DFT results

Si2N2O(010) with a TiSi2(010) [Fddd] overlayer was studied in r²SCAN+rVV10 with HSE06 band edges (remark: this method failed a lab check: a barrier's change between two metals on one substrate), where its n-SBH equals 3.67 eV and its p-SBH equals 2.98 eV.
Within r²SCAN+rVV10 with HSE06 band edges, the LiRhO2(0001)/CuInSe2(103) interface is found to have a VBO (LiRhO2 relative to CuInSe2) of -0.294 eV and a CBO (LiRhO2 relative to CuInSe2) of 2.35 eV.
Be deposited on AlAs(110) was studied in r2SCAN meta-GGA, where its specific interface energy γ_i equals 1.78 J m⁻².
Within r²SCAN+rVV10 with HSE06 band edges, Mg3P2O8(011) with a Cu(111) overlayer (remark: this method failed a lab check: a barrier's change between two metals on one substrate) is found to have an n-SBH of 2.90 eV and a p-SBH of 4.34 eV.
Within HSE06+SOC, MgS0.25Se0.625Te0.125/Hg0.5625Cd0.4375S0.5625Se0.4375 (substrate: InP(001)) is found to have a CBO (Hg0.5625Cd0.4375S0.5625Se0.4375 relative to MgS0.25Se0.625Te0.125) of -1.90 eV, a VBO (MgS0.25Se0.625Te0.125 relative to Hg0.5625Cd0.4375S0.5625Se0.4375) of -0.520 eV, a calculated energy gap of MgS0.25Se0.625Te0.125 of 3.12 eV and a calculated energy gap of Hg0.5625Cd0.4375S0.5625Se0.4375 of 0.709 eV.
Within r²SCAN+rVV10 with HSE06 band edges, a MgBr2/W0.25Mo0.75Se2 heterobilayer is found to have a CBO (MgBr2 relative to W0.25Mo0.75Se2) of 1.59 eV.
LaB6(111) on GaAs(110) was studied in r²SCAN+rVV10 (remark: this method failed a lab check: work of separation), where its work of separation W_sep equals 0.816 J m⁻².
Au(100) on LuN(100) was studied in r²SCAN+rVV10, where its shortest distance across the interface equals 2.26 angstrom and its interfacial dipole equals 1.79 eV.
Within r²SCAN+rVV10 with HSE06 band edges, the Pb2ZrTiO6(100) [perovskite (110)]/Si3Ge(110) [diamond structure (100)] interface, coincidence cell 2 is found to have a VBO (Pb2ZrTiO6 relative to Si3Ge) of -2.45 eV.
Within r²SCAN+rVV10, Fd-3m YNi2(110) on Pm-3m Ti3AlC(100), fit 4 is found to have a work of separation W_sep of 3.59 J m⁻², a shortest distance across the interface of 1.95 angstrom and a contact potential difference Φ(YNi2) − Φ(Ti3AlC) of -0.304 eV.
Within r²SCAN+rVV10, AlTaO4(010) on InSb(110) is found to have a work of separation W_sep of 0.372 J m⁻², a shortest distance across the interface of 2.40 angstrom and an interfacial dipole of 0.435 eV.
Within r²SCAN+rVV10, Ru(10-10) on MgTe(10-10) is found to have a shortest distance across the interface of 2.61 angstrom and an interfacial dipole of -0.0583 eV.
Within r²SCAN+rVV10 with HSE06 band edges, Cc Ga2Se3(010) on F-43m ScNiSb(110), fit 2 is found to have a VBO (Ga2Se3 relative to ScNiSb) of -1.02 eV and a CBO (Ga2Se3 relative to ScNiSb) of 0.679 eV.
CuPN2(100) with a ZrH2(101) overlayer, coincidence cell 2 was studied in r²SCAN+rVV10 with HSE06 band edges (remark: this method failed a lab check: a barrier's change between two metals on one substrate), where its n-SBH equals 2.10 eV and its p-SBH equals 1.19 eV.
SrTl(100) on ScAlCO(11-20) was studied in r²SCAN+rVV10 (remark: this method failed a lab check: work of separation), where its work of separation W_sep equals 1.41 J m⁻².
cubic GaN(110) on ScPdSb(110) was studied in r²SCAN+rVV10, where its work of separation W_sep equals 1.69 J m⁻², its shortest distance across the interface equals 2.06 angstrom and its interfacial dipole equals 0.483 eV.